Task: estimate the LAK on r2SCAN geometries result for an O atom (bonded to 3 Ga; 3.79 Å from the defect) at interstitial H (charge +1; as a hydroxyl; nearest metals Ga at 2.4 Å, Ga at 2.5 Å, Ga at 2.7 Å, Ga at 3.1 Å and Ga at 3.3 Å) in Ga2O3 (amorphous) (remark: such values missed their lab check; a learned potential made the glass; includes a lasting rearrangement of the glass).
Answer: C_Q (e²qQ/h) of ¹⁷O 5.79 MHz

Q: What does LAK on r2SCAN geometries give for an O atom (bonded to 2 In and 1 Zn at 1.91 to 2.10 Å) in InGaZnO4 (amorphous) (defect-free, melt-quenched sample 6) (remark: such values missed their lab check; a learned potential made the glass)?
A: The C_Q (e²qQ/h) of ¹⁷O is 4.98 MHz.

Q: What does HSE06 on r2SCAN geometries give for an O atom (bonded to 1 In and 3 Zn; 3.75 Å from the defect) at an O vacancy holding two H (charge +2; as one H on metal and a hydroxyl; the missing O was bonded to 1 In and 3 Zn; nearest metals Zn at 2.0 Å, Zn at 2.3 Å, Zn at 2.4 Å, In at 2.4 Å and Zn at 3.2 Å) in non-crystalline In-Zn oxide of metal composition In:Zn = 1:3 (remark: such values missed their lab check; a learned potential made the glass)?
A: The C_Q (e²qQ/h) of ¹⁷O is 2.18 MHz.

Task: estimate the LAK on r2SCAN geometries result for an O atom (bonded to 3 In; to 4 In without the defect; 1.74 Å from the defect) at interstitial H (charge -1; as a hydroxyl; nearest metals In at 2.6 Å, In at 2.7 Å, In at 2.8 Å, In at 2.8 Å and In at 3.1 Å) in In2O3 (amorphous) (remark: such values missed their lab check; a learned potential made the glass; it may ionize in a larger cell; metals trap two of the electrons, and in HSE06 such forms are almost never as stable as charge +1; includes a lasting rearrangement of the glass).
Answer: C_Q (e²qQ/h) of ¹⁷O 4.20 MHz

Q: What does HSE06 on r2SCAN geometries give for an O atom (bonded to 1 In, 1 Ga and 2 Zn at 1.85 to 2.11 Å) in a-InGaZnO (In:Ga:Zn = 1:1:4) (defect-free, melt-quenched sample 1) (remark: such values missed their lab check; a learned potential made the glass)?
A: The C_Q (e²qQ/h) of ¹⁷O is 2.33 MHz.

Q: What does HSE06 on r2SCAN geometries give for an O atom (bonded to 3 In and 1 Zn; 3.83 Å from the defect) at an O vacancy (charge 0; the missing O was bonded to 3 In and 1 Zn; nearest metals Zn at 1.9 Å, In at 2.0 Å, In at 2.1 Å, In at 2.3 Å and In at 3.7 Å) in a-InGaZnO (In:Ga:Zn = 4:1:1) (remark: such values missed their lab check; a learned potential made the glass; it may ionize in a larger cell)?
A: The C_Q (e²qQ/h) of ¹⁷O is -3.04 MHz.

Task: estimate the HSE06 on r2SCAN geometries result for an O atom (bonded to 2 Ga and 1 Zn; 3.19 Å from the defect) at an O vacancy (charge 0; the missing O was bonded to 2 In and 2 Zn; nearest metals Zn at 1.7 Å, In at 2.0 Å, Zn at 2.3 Å, In at 2.5 Å and In at 3.2 Å) in a-InGaZnO (In:Ga:Zn = 3:1:2) (remark: such values missed their lab check; a learned potential made the glass; it may ionize in a larger cell).
Answer: C_Q (e²qQ/h) of ¹⁷O 5.55 MHz

Task: estimate the HSE06 on r2SCAN geometries result for an O atom (bonded to 1 In and 3 Zn; 3.10 Å from the defect) at an O vacancy holding two H (charge +2; as one H on metal and a hydroxyl; the missing O was bonded to 3 In; nearest metals In at 2.1 Å, In at 2.2 Å, In at 2.9 Å, Zn at 3.5 Å and In at 3.6 Å) in non-crystalline In-Zn oxide of metal composition In:Zn = 1:5 (remark: such values missed their lab check; a learned potential made the glass).
Answer: C_Q (e²qQ/h) of ¹⁷O 1.92 MHz